{"formula": "MgZn₇In₈Al₈O₃₂", "sg": "Fmm2, no. 42", "xc": "r²SCANh", "enthalpy of formation [eV/atom]": -2.3}
{"formula": "Co14Pd", "sg": "P42/mnm", "xc": "r²SCAN", "enthalpy of formation [eV/atom]": 0.1}
{"formula": "MnFe₆Ga₆", "sg": "R-3m, no. 166", "xc": "r²SCAN", "enthalpy of formation [eV/atom]": -0.1}
{"formula": "YSb₃Te₆", "sg": "P2₁/m, no. 11", "xc": "r²SCAN", "enthalpy of formation [eV/atom]": -0.5}